Q: What does rVV10 give for a neutral Sb vacancy (site 1 of 2) in MgSb4Te7 (P-3m1) (48-atom cell, from the pure elements)?
A: The formation energy is 1.81 eV.

Task: estimate the EAM (force field) result for the (001) surface of TiTaMo2 (Cmcm) (6.7 Å film).
Answer: surface energy 1.93 J/m²

Task: estimate the r2SCAN meta-GGA result for the BiNiO4(110) surface (I41md) (9.5 Å film).
Answer: mean distance to the nearest neighbour 1.911 Å, distance between the film's outermost nuclei 9.035 Å and shortest distance between two atoms 1.821 Å

Q: What does TASK give for ordered MgSe0.5Te0.5 (P4/mmm)?
A: The calculated widest gap near the Fermi level is 2.603 eV and the calculated gap between filled and empty levels is 2.603 eV.

Task: estimate the WC result for Si-site Cu in ditantalum silicide (I4/mcm) (1 in 8).
Answer: density of states within about 0.4 eV of the Fermi level 0.586 states/eV per atom

Q: What does rVV10 give for a neutral Se vacancy (next to 2 Hf and 1 Te) in HfTeSe4 (C2/m) (36-atom cell, from the pure elements)?
A: The formation energy is 1.54 eV.

Task: estimate the GGA-PBEsol result for Au5Rh3Ti (Imm2).
Answer: density of states within about 0.4 eV of the Fermi level 0.761 states/eV per atom and energy of mixing from TiRh8 and TiAu8 in the I4/mmm structure 2.201 meV/atom

Task: estimate the HSE06 hybrid DFT result for ordered Sc0.2In0.4Al0.4N (Cm).
Answer: shear modulus (Hill average) 73.37 GPa, Young's modulus (Hill average) 192.1 GPa, Poisson's ratio (Hill average) 0.309, longitudinal speed of sound in a polycrystal 7.220 km/s, transverse speed of sound in a polycrystal 3.796 km/s and elastic Debye temperature 537.5 K